Calculated properties

We ran BLYP on LiO (P42/mnm) (+0.8% uniaxial strain along [100]) and found that its lowest q = 0 optical phonon frequency ν_opt (minus sign if imaginary) is 137.7 cm^-1. We ran LDA on ScZrGe₄ (F4̄3m) (remark: without LO-TO splitting) and found that its top zone-centre optical mode is 238 cm^-1.